First-principles data

Within DFT (PBEsol), TiZrGe (No. 129) (in the TiVGe lattice) is found to have a theoretical VBM–CBM gap of 0.00 eV.

Ti<sub>2</sub>MoNi (No. 123) was studied in r2SCAN meta-GGA (remark: without LO-TO splitting), where its highest-frequency Γ mode without LO–TO splitting equals 311 cm^-1.

TaNb<sub>4</sub>Mo (No. 65) (uniaxial strain ∥ [100]: +1%) was studied in HSE06 hybrid DFT, where its atomic volume equals 17.5 Å3/atom.

Ta<sub>2</sub>Fe<sub>2</sub>MoNi (No. 12) was studied in r2SCAN meta-GGA, where its mean density of states in a window of roughly ±0.4 eV centred on E<sub>F</sub> equals 0.971 states/eV per atom, its near-E<sub>F</sub> spin polarization equals 8.91 %, its ω<sub>max</sub>(Γ) of the simulation cell equals 355.4 cm^-1, its maximum spin magnetic moment on a single atom equals 1.659 Bohr magnetons and its ΔH<sub>mix</sub> relative to Ta<sub>2</sub>Fe<sub>3</sub>Ni (R-3m) and Ta<sub>2</sub>Mo<sub>3</sub>Ni (R-3m) equals 56.95 meV per atom.

Within DSH, SiSe<sub>2</sub>O<sub>6</sub> (No. 14) is found to have a theoretical VBM–CBM gap of 8.00 eV.

W<sub>2</sub>MoGeC<sub>4</sub> (No. 156) (-1% equibiaxial strain in (11-20)) was studied in HSE03, where its mean density of states in a window of roughly ±0.2 eV centred on E<sub>F</sub> equals 0.368 states/eV per atom, its strain energy E<sub>s</sub> equals 2.714 meV per atom and its mean in-plane stress σ<sub>∥</sub> (positive = tensile) equals -3.749 GPa.

GaAlP2 (Cm) was studied in DFT (PBEsol) (remark: without LO-TO splitting), where its highest-frequency Γ mode without LO–TO splitting equals 435 cm^-1.

Ag<sub>2</sub>AlIn (No. 160) was studied in DFT (PBEsol), where its elastic Debye temperature θ<sub>D</sub> equals 210.0 K.

NaZnCl3 (Cmc21) was studied in HSE06+D3(BJ), where its theoretical direct gap E<sub>g</sub>,dir equals 5.650 eV, its direction-averaged hole mass m<sub>h</sub> (harmonic mean) equals 1.422 mₑ, its arithmetic mean of the Voigt and Reuss shear moduli equals 7.02 GPa, its E<sub>VRH</sub> equals 18.79 GPa and its VRH Poisson's ratio equals 0.338.

Measurements on TeO3 (α) find a density of 5.07 g/cm³. tellurium(VI) oxide (No. 52) was studied in r2SCAN meta-GGA, where its mass density equals 5.663 g/cc, its ⟨d<sub>NN</sub>⟩ equals 1.919 Å, its a equals 5.134 Å, its lattice parameter b equals 4.804 Å, its unit cell dimension c equals 8.351 Å and its shortest Te–X distance (X any atom) equals 1.915 Å.

Within r2SCAN meta-GGA, AgCd<sub>2</sub>GaSeS<sub>3</sub> (No. 8) is found to have an average ε<sub>∞</sub> of 6.098 and a polarization-averaged long-wavelength refractive index of 2.469.

Within r2SCAN meta-GGA, Ge<sub>2</sub>N<sub>2</sub>O (No. 44) (-0.8% equibiaxial strain in (001)) is found to have a maximum first-shell bond length around germanium of 1.844 Å and an out-of-plane strain ε<sub>⊥</sub> for the (001) orientation of 0.613 %.